DFT results

TASK gives extra O atom at an interstitial site near the amorphous Hf0.5Zr0.5O2/amorphous SiO2 interface (on the a-Hf0.5Zr0.5O2 side, 5.8 Å from interface 2, bonds: 2 O at charge +2, 1 Hf and 2 Zr at charge -2) (remark: one site in one model; a metastable level in HSE06; the glass itself may hold the carrier; the defect moves or rebonds away from this site; not converged with the cell's size; its depth differs with its charge; the same calculation in HSE06 missed its lab check) a thermodynamic transition level ε(-1/-2) relative to the valence band maximum of amorphous Hf0.5Zr0.5O2 of 0.53 eV.